LiCuBr2, 2D sheet, uniaxial strain of +1% in the sheet plane, transverse to the shortest primitive vector, no Poisson relaxation by HSE06+D3(BJ) (remark: doubtful: the reference from which the result counts may be unsound) => ionization potential 6.75 eV
Mo2SSe3, 2D sheet, in-plane strain: -0.8%, biaxial by optB86b-vdW (remark: doubtful) => ionization potential 5.79 eV
KSbSeTe, 2D sheet by GGA-PBEsol => ionization potential 5.11 eV
PtSe2, 2D sheet, in-plane strain: +1.5%, biaxial by GGA-PBEsol => ionization potential 5.71 eV
PbSnO2, 2D sheet, uniaxial strain ε_yy = +2%, y in-plane and ⊥ shortest lattice vector by HSE => ionization potential 5.18 eV
GeSb2Te4, sheet by rev-vdW-DF2 (remark: doubtful) => ionization potential 4.77 eV
BiAsSe2Te, 2D sheet by GGA-PBEsol => ionization potential 5.65 eV
InSbS3, 2D sheet by GGA-PBEsol (remark: doubtful) => ionization potential 5.70 eV
BiSb3Se2Te4, 2D sheet, uniaxial strain ε_yy = +1.6%, y in-plane and ⊥ shortest lattice vector by GGA-PBEsol => ionization potential 5.04 eV
Hf2Se3S, 2D sheet, uniaxial strain of +1.6% parallel to the shortest primitive vector, no Poisson relaxation by GGA-PBEsol => ionization potential 5.64 eV
BiSbSe3, 2D sheet by GGA-PBEsol => ionization potential 5.62 eV
PbSb2Te4, 2D sheet by r²SCAN => ionization potential 5.17 eV